Within r2SCAN+rVV10, the band of the Hf-O stretch of OH bonded to Hf (the 3rd highest in wavenumber of 3 such; 2 modes per cell) at the reacting site before the step Hf-O-H* + HfCl4 → Hf-O-HfCl3* + HCl (earlier: HfCl4 binds at O-H and loses Cl as HCl, then H2O replaces the grafted group's Cl with OH, releasing HCl (three times)) on α-cristobalite SiO2(101) with 4.9 single silanols per nm² (1.6 nm² cell) (remark: such values missed their lab check in r2SCAN+rVV10) is found to have a mean harmonic wavenumber weighted by IR intensity of 546 cm⁻¹ and a harmonic freq. (deuterated, H → D) of 496 cm⁻¹.
Within PBEsol, the band of the torsion of CH3 bonded to C (mixed with the skeletal bend at Hf bonded to three N and O; skeletal bend at N bonded to two C and Hf; one mode per cell) at the reacting site after the step O-H* + Hf(NEtMe)4 → O-Hf(NEtMe)3* + HNEtMe on Si(100)-(2×1) surface made up of H–Si–Si–OH dimers with all OH groups on one side of the row (slab model with a cell area of 1.2 nm²) (remark: the product may have lower forms) is found to have a harmonic wavenumber of 299 cm⁻¹.